We ran r2SCAN on the beta-Si3N4 (0001) surface (t_film = 7.3 Å) (remark: doubtful: it includes the strain energy of another functional's geometry) and found that its γ_surf is 3.04 J/m^2. Experimentally, Si3N4 (phase not stated) has a mean surface energy of 1.8 J/m² (clean powder). We ran optB88-vdW on the rock-salt InN (001) surface (space group Fm-3m) (t_film = 14.0 Å) and found that its γ_surf is 1.01 J/m^2.